DFT results

Task: estimate the r2SCAN+rVV10 result for triclinic C9H13EuN4O9 (P-1).
Answer: closest Eu–O contact distance 2.33 Å

Task: estimate the r2SCAN+U result for ZnVO3 (Pnma).
Answer: closest V–O contact distance 1.84 Å and closest Zn–O contact distance 2.00 Å

Q: What does DFT (r2SCAN) give for δ-Cu$_7$In$_3$?
A: The minimum Cu–Cu interatomic distance is 2.47 Å and the closest Cu–In contact distance is 2.58 Å.

Q: What does r2SCAN+rVV10 give for C$_{13}$H$_{16}$O$_4$ (P2$_1$)?
A: The closest C–H contact distance is 1.09 Å and the closest C–O contact distance is 1.21 Å.

Task: estimate the DFT (r2SCAN) result for Mn$_{13}$Fe$_2$ (P$\bar{1}$).
Answer: closest Mn–Fe contact distance 2.55 Å and minimum Mn–Mn interatomic distance 2.58 Å

Task: estimate the r2SCAN+U result for CrSnTaO$_6$ (P$\bar{3}$1c).
Answer: closest Ta–O contact distance 1.99 Å, closest Cr–O contact distance 2.04 Å and closest Sn–O contact distance 2.07 Å

Q: What does DFT (r2SCAN) give for Mg$_{16}$Al$_{12}$Sn (Cm)?
A: The minimum Al–Al interatomic distance is 2.66 Å, the closest Mg–Al contact distance is 2.86 Å, the closest Al–Sn contact distance is 2.89 Å and the minimum Mg–Mg interatomic distance is 3.02 Å.

Task: estimate the DFT (r2SCAN) result for Y$_8$P$_3$NS$_3$ (R$\bar{3}$m).
Answer: closest Y–N contact distance 2.54 Å, closest Y–P contact distance 2.73 Å and closest Y–S contact distance 2.79 Å